{"compound": "amorphous In-Ga-O with In:Ga = 3:1", "system": "O atom (bonded to 3 In; to 3 In and 1 Ga without the defect; 2.39 Å from the defect) at interstitial H (charge +1; as a hydroxyl; nearest metals Ga at 2.5 Å, In at 2.5 Å, In at 2.6 Å, In at 2.6 Å and In at 3.1 Å)", "method": "r2SCAN", "remark": "such values missed their lab check; a learned potential made the glass", "C_Q (e²qQ/h) of ¹⁷O [MHz]": 3.83, "electric field gradient asymmetry parameter": 0.84}